Calculations on the reaction Hf(OtBu)4 → C16H35HfO4* + H* (by C-H scission; Hf(OtBu)4 = tetrakis(tert-butoxo)hafnium) on bare Ru(0001) (1.57 nm² cell) with optB88-vdW//r2SCAN+rVV10 (remark: not checked against measurements) yield a ΔE$_{r}$ for forming the adsorbed products from the non-interacting reactants of -2.42 eV.
With RPBE//rev-vdW-DF2, we obtain for the reaction CH2CHCHCH2O* + O* → CH2CHCHCHO* + OH* on Rh(211) (remark: not checked against measurements) a Δ$_{r}$E for separately adsorbed species of -0.96 eV.
With rev-vdW-DF2, we obtain for Al(CH$_{3}$)F* → AlF* + CH$_{3}$* on Mo(111) (remark: this method puts whole depositions too far uphill) a Δ$_{r}$E for separately adsorbed species of 0.00 eV.
Calculations on dissociation of adsorbed SiCl$_{2}$F$_{2}$ into SiClF$_{2}$* and Cl* on Si-terminated t-WSi$_{2}$(112) (tetragonal) with rev-vdW-DF2 (remark: not checked against measurements) yield a Δ$_{r}$E for separately adsorbed species of -1.34 eV.
Calculations on the reaction CHCHO* + O* → CHCO* + OH* on W(110) with RPBE//rev-vdW-DF2 (remark: not checked against measurements) yield a Δ$_{r}$E for separately adsorbed species of 0.60 eV.
Calculations on the reaction H* + H* → H2(g) (recombinative desorption) at neighbouring atoms of two dimers in one row (Si-H and Si-H) on otherwise clean Si(001) surface in its 2×1 reconstruction under +1.5% in-plane strain (2.44 nm² simulation cell) with rev-vdW-DF2//r2SCAN+rVV10 (remark: not checked against measurements; a bare dimer is flat rather than buckled in some state; on this stretched face a flat dimer may be lower) yield a reaction energy with products at infinite separation of 1.58 eV, a surface reaction energy excluding product desorption of 1.89 eV and a desorption energy E$_{des}$ (gaseous product) of -0.31 eV.
Calculations on TaI5* + AlCl3* → AlCl3I* + TaI4* on Al3Ta(110) (Al termination) with optB88-vdW//rev-vdW-DF2 (remark: this method puts whole depositions too far uphill) yield a Δ$_{r}$E for separately adsorbed species of -0.45 eV.
With optB88-vdW//r2SCAN+rVV10, we obtain for the reaction SiPh(OMe)3 → SiPh(OMe)2* + OMe* (SiPh(OMe)3 = trimethoxy(phenyl)silane) on bare Cu(111) (1.48 nm² cell) (remark: not checked against measurements) a ΔE$_{r}$ for forming the adsorbed products from the non-interacting reactants of -0.19 eV.
Calculations on the reaction SiH3(g) + H* → SiH4(g) (abstraction by a radical) at a surface Ge atom on H/Ge(111) (1.25 nm² simulation cell) with RPBE//r2SCAN+rVV10 (remark: not checked against measurements) yield a net reaction energy including product desorption, from separated reactants to separated products of -0.93 eV.
With r2SCAN+rVV10//rev-vdW-DF2, we obtain for the reaction (Cp)* → cyclo[CCHCHCHCH]* + H* on Si-terminated tetragonal MoSi2(112) (remark: not checked against measurements; the surface itself rearranges) a Δ$_{r}$E for separately adsorbed species of -0.15 eV.
With RPBE//rev-vdW-DF2, we obtain for the dissociation of Mo(NH$_{3}$)(CO)$_{2}$* into Mo(NH$_{3}$)(CO)* and CO* on Mo/N-terminated β-Mo$_{2}$N(001) (remark: this method puts whole depositions too far uphill; the surface itself rearranges) a Δ$_{r}$E for separately adsorbed species of 0.51 eV.
Calculations on the reaction Mo(cht)(CO)3 → Mo(cht)(CO)2* + CO (Mo(cht)(CO)3 = tricarbonyl(cycloheptatriene)molybdenum) at a full inhibitor layer of (dimethylamino)trimethylsilane (bound by SiMe3(NMe2) + H* → SiC3H9* + C2H7N; 2.8 per nm²) on non-crystalline SiO$_{2}$ with 4.1 surface OH groups per square nanometer (1.45 nm² periodic slab model) with r2SCAN+rVV10 (remark: not checked against measurements; a spectator ligand has slipped on or left its metal; one patch of a glass that a learned potential made; the slab has a lower form) yield a ΔE$_{r}$ for forming the adsorbed products from the non-interacting reactants of 2.18 eV.